Simulation summary

According to r²SCAN+D3(BJ), In5GaSe3S3 in P3m1 (+1.5% biaxial strain in the (0001) plane) has an average volume per atom of 27.6 Å³/atom. At the PET-OMat-S (machine-learned potential) level, AgCuZn2 in I-4m2 shows a bulk modulus of 99 GPa. According to DFT-PBEsol, BaMg2S3 in Immm has a total (electronic + ionic) dielectric constant of 15.1. According to DFT-PBEsol, ZnRb2Cl4 in I4/mmm (lattice fixed to that of Rb2CdCl4) has a computed minimum direct energy gap of 3.662 eV. According to DFT (LDA), ordered TlGaSe1.5Te0.5 in R3m has an average volume per atom of 27.9 Å³/atom. At the PBEsol+DMFT level, MoRe2TaP4 in P3m1 shows a maximum long-time d-shell magnetic moment in the paramagnetic phase of 0.104 Bohr magnetons, a largest instantaneous d-shell magnetic moment of 1.723 Bohr magnetons and a quasiparticle mass enhancement of 1.020. According to DFT-PBEsol, Al2In3P3N2 in R3m has an E_f of -0.18 eV atom⁻¹. At the DFT (r2SCAN) level, La2NiCuGe2 in P-6m2 shows a ρ(300 K) of 35.8 μΩ-cm. According to OFR2, Al4Ga3Sb7 in R3m has a directional harmonic mean hole mass ⟨1/mh*⟩⁻¹ of 0.130 mₑ. At the HSE06+D3 level, He in Pm-3n (remark: doubtful: two programs disagree under rVV10) shows an average volume per atom of 36.2 Å³/atom. According to hybrid DFT (HSE06), Ti2ZrSi2 in P4/mbm has a lowest q = 0 optical phonon frequency ν_opt (minus sign if imaginary) of 125.5 cm-1. At the DFT-PBEsol level, HgLiKS2 in I-4m2 shows an average volume per atom of 22.5 Å³/atom.